First-principles data

- gaseous IrO4⁻, anion of: iridium tetroxide: ωB97M-V//ωB97X-D3(BJ) ground-state spin multiplicity 3
- beta-gallium sesquioxide, V(O) center, O site, CN = 3 (Ga), d_avg = 1.87 Å, M = 1 μB (q = +1), 0 μB (q = 0), metastable at q = +1: r2SCAN + one-dimensional multiphonon theory with HSE06 coupling (remark: one charge is never the lowest (negative U); the host also self-traps holes; from an extrapolated curve; such values missed their lab check badly, and real capture can be far faster) direct multiphonon capture cross-section at 300 K (hole capture at charge 0) 3.6e-15 cm²
- a shorted capacitor of polar (Pca21) Hf0.5Zr0.5O2 (001) between W(110) electrodes, 8 cation planes thick, ordered alloy, bcc W strained to fit the film, abrupt single-domain model, polarization counted from cubic fluorite: r2SCAN+rVV10 (remark: not checked against measurements) out-of-plane zero-field polarization of the structure in the film's middle (counted from cubic fluorite) 58.6 μC/cm², electric displacement field in the film's middle 59.3 μC/cm², out-of-plane strain in the film's middle (relative to the bulk at the same in-plane lattice) -0.2 %, mean out-of-plane polar cation-anion offset in the bulk 0.29 Å
- gaseous Nb(OEt), name: ethoxoniobium: r2SCAN-D4//ωB97X-D3(BJ) (remark: the triplet is spin-contaminated, so the true gap may differ much) electronic energy of the triplet relative to the quintet 0.64 eV
- bare anatase TiO2(101), C atom (in C6H18HfN3; bonded to 3 H and N; one of 6 alike) of the adsorbed product of the step Hf(NMe2)4 → Hf(NMe2)3* + NMe2*, coverage 0.86 per nm²: PBEsol ΔSCF on r2SCAN+rVV10 geometries (remark: not checked against measurements; the product may have lower forms) core-level C 1s binding-energy shift (relative to C bonded to 3 H and N in gaseous Hf(NMe2)4) -0.29 eV
- Nb₂B₃ (Cmcm, #63), (111)-oriented single crystal, current in the (111) plane at 90° to [101̄], completely diffuse boundary scattering at the surfaces: r2SCAN + a Boltzmann size-effect model (remark: not checked against measurements; its bulk resistivity comes from a calculation that missed its lab check) square-wire resistivity at 295 K (5 nm wide) 46.6 μΩ cm, square-wire resistivity at 295 K (10 nm wide) 31.3 μΩ cm, square-wire resistivity at 295 K (20 nm wide) 23.6 μΩ cm
- pristine GaN (101̄0) facet, N atom (in C2H6N; bonded to 2 C, and to Ga of the surface) of the adsorbed product of the step SiMe3(NMe2) → SiMe3* + NMe2*, adsorbed at a surface density of 1.01 × 10¹⁴ per cm²: r2SCAN+rVV10 (remark: the product may have lower forms) bond length N-C 1.45 Å, bond length N-Ga (to the surface) 1.87 Å, height above the adsorbate-free surface's top heavy atom 1.9 Å
- a free-standing (111) film of 5 cation layers cut from monoclinic (P21/c) HfO2, with 1 HF taken up on each face per 49 Å² cell: r2SCAN+rVV10 (remark: not checked against measurements) mean cation Bader charge in cation layer 1 (counted from the surface, mean of both faces) 2.65 e, mean cation Bader charge in cation layer 2 (counted from the surface, mean of both faces) 2.65 e, mean cation Bader charge in cation layer 3 (counted from the surface, mean of both faces) 2.65 e
- the reaction cyclo[C(CCH)CHCH(O)CHCH]* → cyclo[C(CC)CHCH(O)CHCH]* + H* on Ru(10-11): r2SCAN+rVV10//rev-vdW-DF2 (remark: not checked against measurements) reaction energy (each species adsorbed separately) -0.17 eV
- regular As-As bond with added F near the interface of Al2O3 on As-terminated In0.5Ga0.5As(001), top interface Al₂O₃/In₀.₅Ga₀.₅As(001) with As termination, no. 1, 1.2 Å on the In₀.₅Ga₀.₅As side: TASK (remark: one site in one model; shallow levels aren't counted; the passivant doesn't stay bonded at the defect; includes a wider rearrangement of the stack) stable charge across the gap of In0.5Ga0.5As -1 e
- TiN(111), with a full layer of O in the places of the next N, and H on one O in three, etch step *Ti + *OH + HCl(g) → *Ti-Cl + H2O(g) (HCl turning OH into H2O), surface unit cell of 0.93 nm²: r2SCAN+rVV10 (remark: not checked against measurements; a surface atom is also pulled from its site) reaction energy (from the separated reactants to the separated products) 2.18 eV, reaction energy (from the separated reactants to the adsorbed products, before desorption) 1.27 eV
- polar orthorhombic (Pca21) ZrO2 with Ca on 3.12% of the cation sites and Ta on 6.25% of the cation sites, stress-free, one quasi-random Zr29Ta2CaO64 cell: r2SCAN+rVV10 mean static permittivity (at fixed strain) 25.3, static permittivity along the long axis a (at fixed strain) 21.8, static permittivity along b (at fixed strain) 27.5, static permittivity along the polar axis c (at fixed strain) 26.6
- metathesis reaction Co(CH₂CHCH₂)(CO)₃ + SiH₂Cl₂ → CoH(CO)₃ + SiHCl₂CH₂CHCH₂ in the gas phase: ωB97X-D3(BJ) reaction entropy at 298 K and 1 bar 35.5 J/(mol K), zero-point contribution to the reaction enthalpy -6.9 kJ/mol
- gas-phase reaction Ti(N(CH3)2)2Cl2 → Ti(CH3NCH2)Cl2 + HN(CH3)2: r2SCAN-D4//PBE0-D3(BJ) (remark: not checked against measurements) reaction enthalpy at 298 K 225.7 kJ/mol
- clean GaAs(001)-c(4×4)α surface, reaction SiH4(g) → SiH3* + H* (dissociative adsorption; SiH3 goes to the As atom and H to the Ga atom) at the two atoms of one dimer (bare Ga and bare As), the block's central dimer, A_cell = 1.28 nm²: r2SCAN+rVV10 length of the new Si-As bond in the product 2.36 Å, length of the new H-Ga bond in the product 1.55 Å
- β-Si3N4(0001) with 6.0 NH2 and 6.0 NH per nm², band of the scissor of NH2 bonded to Si (2 modes per cell) at the reacting site after the step N-H* + Si(nPr)Cl3 → N-Si(nPr)Cl2* + HCl, 1.5 nm² cell: r2SCAN+rVV10 (remark: such values missed their lab check in r2SCAN+rVV10; the product may have lower forms) harmonic wavenumber of the band's lowest mode 1528 cm-1, harmonic wavenumber of the band's highest mode 1533 cm-1
- F occupying the oxygen site in underdense a-InGaZnO₄ (ρ = 5.24 g cm⁻³), charge -1, as a fluoride ion, with two electrons trapped near it, with F bonded to Ga at 1.88 Å, In at 2.37 Å: r²SCAN (remark: a learned potential made the glass; in a larger cell the conduction band may take its electrons; the ion has left its site, so it's more like an interstitial near a neutral vacancy) highest harmonic wavenumber of the defect's atoms, with the host held 442 cm-1, Bader charge of that F -0.81 e
- α-quartz silicon(IV) oxide (P3₂21, #154), Ge(Si)–V(O) pair, charge +1, spin 1/2, about C1 symmetry, nucleus: O with 1 Si at 1.61 Å and 1 Ge at 1.75 Å, 1.75 Å from the atom with the most spin, the 3rd highest in isotropic coupling's size of 3 such: DD-PBE0 on HSE06 geometries (remark: this charge is never the stable one) isotropic ¹⁷O hyperfine coupling a -44.6 MHz, axial ¹⁷O hyperfine coupling b (A∥ = a + 2b) -20.9 MHz, quadrupole coupling eQVzz/h of ¹⁷O -6.15 MHz, net spin on the atom (in its Voronoi cell) 0.114 electrons
- an isolated pair of neutral N and Ir atoms, lowest electronic state found: scalar-relativistic r2SCAN highest occupied orbital energy (0.5 Å apart) -4.19 eV, highest occupied orbital energy (0.6 Å apart) -3.42 eV, highest occupied orbital energy (0.7 Å apart) -3.58 eV, highest occupied orbital energy (0.8 Å apart) -4.15 eV, highest occupied orbital energy (0.9 Å apart) -4.55 eV, highest occupied orbital energy (1 Å apart) -4.94 eV
- pristine RuAl (110) facet, Cl atom (bonded to Al and 2 Ru of the surface) of reacted SiCl2 (split into ClSi (on Al and Ru) and Cl (on Al and Ru)), adsorbed at a surface density of 1.00 × 10¹⁴ per cm²: r2SCAN on r2SCAN+rVV10 geometries (remark: other products may be lower) Bader charge of Cl (ground state) -0.63 e, Bader charge of Cl (with the core hole, counting its charge) -0.11 e, adsorbate's gain of Bader electrons with the core hole (which overstates the charge transfer) 0.58
- the reaction RhF4* → RhF3* + F* on Al/Rh-terminated RhAl(110): r2SCAN+rVV10//rev-vdW-DF2 (remark: the same calculation in rev-vdW-DF2 missed its lab check; further bonds break past the saddle; the top lies below the separated reactants or products) activation barrier from the adsorbed reactant 0.35 eV
- gas-phase reaction YF3 → YF2 + F: CCSD(T)//PBE0-D3(BJ) (remark: not checked against measurements) bond dissociation enthalpy at 298 K 644.9 kJ/mol
- Sc-substituted polar orthorhombic Hf₀.₅Zr₀.₅O₂ with Sc on 6.25% of cation sites and 1.56% of the O sites vacant to compensate it, -1% biaxial strain relative to the polar phase's (001) plane, lowest-energy orientation for this phase, one Hf₁₅Zr₁₅Sc₂O₆₃ SQS cell: r2SCAN+rVV10 effective coordination number of O 3.4, mean bond length of O 2.126 Å
- amorphous In-Ga-Zn-O (In:Ga:Zn = 4:1:1), H atom (of a hydroxyl; nearest O at 0.967 and 2.26 Å; its O has Ga at 1.84 Å (which has 4 O), In at 2.20 Å (6 O)) at interstitial H (charge -1; as a hydroxyl; nearest metals Ga at 2.5 Å, Zn at 2.7 Å, In at 2.7 Å, Zn at 3.1 Å and In at 3.2 Å): LAK on r2SCAN geometries (remark: such values missed their lab check, which had only other elements; a learned potential made the glass; it may ionize in a larger cell; metals trap two of the electrons, and in HSE06 such forms are almost never as stable as charge +1) quadrupole coupling C_Q of ²H 0.295 MHz, field-gradient asymmetry η 0.06
- reaction chain-C6* → 2 CCC* on Si-terminated tetragonal WSi2(112), chain-C6: a chain of bare carbon atoms: harmonic transition-state theory on optB88-vdW//rev-vdW-DF2 (remark: the same calculation in rev-vdW-DF2 missed its lab check on barriers) log10 of the forward rate constant in s⁻¹ (200 °C) -12.2, log10 of the forward rate constant in s⁻¹ (300 °C) -7.6, log10 of the forward rate constant in s⁻¹ (400 °C) -4.4
- perovskite SrTiO₃ with 3 Sr replaced by Ba in a supercell of 4 formula units, lowest arrangement found, (001) film at +2% biaxial strain, space group Pmm2: DFT-LDA (remark: not checked against measurements; for one orientation of the dopants) strain energy relative to the stress-free cell 28.6 meV per formula unit, mean in-plane stress (positive if tensile) 3.8 GPa
- the reaction Ir(acac)3(g) + 24 H2O(g) → Ir(s) + 15 CO2(g) + 69/2 H2(g), acac: acetylacetonate: rev-vdW-DF2 (remark: this method missed its lab check, putting depositions too far uphill) electronic reaction energy 12.47 eV, reaction free energy with each gas at 1 bar (200 °C) -7.05 eV, reaction free energy with each gas at 1 bar (300 °C) -9.79 eV, reaction free energy with each gas at 1 bar (400 °C) -12.63 eV
- hafnium zirconate (Pc, #7), La(Hf) center, polar orthorhombic phase, Hf and Zr in alternate (001) planes, charge 0, spin 1/2, about C1 symmetry, nucleus: O with 2 Hf at 2.05 to 2.13 Å and 1 Zr at 2.17 Å, 2.7 Å from the atom with the most spin: r2SCAN on HSE06 geometries (remark: a lower, rearranged state exists; the defect's images may have set the spin's place; in a test radical the isotropic part was over 25% off the all-electron value) isotropic ¹⁷O hyperfine coupling a -8.49 MHz, axial ¹⁷O hyperfine coupling b (A∥ = a + 2b) -8.51 MHz
- gas-phase ion-pair formation e⁻ + Cu(acac)(SMe2) → Cu(acac)⁻ + Me2S⁺ + e⁻, acac: acetylacetonato: PBE0-D3(BJ)//ωB97X-D3(BJ) (remark: not checked against measurements) thermochemical threshold energy at 0 K 9.39 eV
- amorphous In-Ga-Zn oxide (In:Ga:Zn = 3:1:2), O atom (bonded to 4 In; 3.14 Å from the defect) at an O vacancy holding one H (charge +1; as H on metal; the missing O was bonded to 3 In and 1 Zn; nearest metals Zn at 2.0 Å, In at 2.2 Å, In at 2.5 Å, In at 2.5 Å and In at 3.6 Å): r²SCAN (remark: not checked against measurements; a learned potential made the glass; without the cell's charged background, about 0.2 eV higher per unit of positive charge; with the core hole its sign may differ) initial-state O 1s binding-energy shift (relative to its element's mean in the defect-free film) -0.13 eV, initial-state O 1s binding-energy shift (relative to the same atom without the defect) 0.13 eV
- gaseous B(NMe2), name: (dimethylamido)boron: ωB97M-V//ωB97X-D3(BJ) change in the cation's energy on relaxing from the neutral's geometry -0.15 eV
- the reaction CH3C(C)CH* → CH3CC* + CH* on Si-terminated Mo5Si3(110): rev-vdW-DF2 (remark: this method missed its lab check) activation barrier from the adsorbed reactant 0.80 eV